Computed values

Crystal, Case, Method, Remark, "E_TS(covered) − E_TS(clean), both relative to the gas phase [eV]"
CH₃CH₂OH(ads) → CH₃CHOH(ads) + H(ads) on Ru(0001) at a CH₃ precoverage of 5.9 nm⁻², slab cell with a surface area of 1.02 nm², optB88-vdW//rev-vdW-DF2, the same calculation in rev-vdW-DF2 missed its lab check on clean surfaces' barriers; it binds differently on the clean surface, 0.39
CH₃OH(ads) → CH₃O(ads) + H(ads) on Mo(110) at a N(CH₃)₂ precoverage of 4.5 nm⁻², slab cell with a surface area of 1.12 nm², rev-vdW-DF2, "this method missed its lab check on clean surfaces' barriers; the layer rearranges into a higher form than its reference, and a lower one may exist; it binds differently on the clean surface", 0.55
the reaction CH3CH2OH* → CH3CHOH* + H* on Rh(111) precovered with 1.9 (EtCp) per nm², 1.57 nm² cell, r²SCAN+rVV10//rev-vdW-DF2, the same calculation in rev-vdW-DF2 missed its lab check on clean surfaces' barriers; the slab's lower magnetic state isn't used; it binds differently on the clean surface; the clean surface's cell may differ in width, 0.26